Computed values

compound  space group  method  remark  ΔH_mix relative to Cs₃Sb (Fm3̄m) and Cs₃Bi (Fm3̄m) [meV per atom]
cesium bismuth antimonide Cs₁₂Bi₃Sb  Pm3̄m  GGA-PBE  doubtful: the cell and its end members may not have kept one structure  0.504